Computed values

Q: What does r²SCAN give for Cr1 K1 Na1 O4 [P3m1]?
A: The nearest neighbours (Cr–O) is 1.62 Å, the nearest neighbours (Na–O) is 2.27 Å and the nearest neighbours (K–O) is 2.55 Å.

Task: estimate the r²SCAN result for Ce2YTiN5 [Cmc21].
Answer: nearest neighbours (Ti–N) 1.88 Å, nearest neighbours (Ce–N) 2.21 Å and nearest neighbours (Y–N) 2.29 Å